Crystal  Method  Mixing energy relative to C and Sn in the Fd3̄m structure [meV per atom]
zinc-blende SnC  r2SCAN  696.7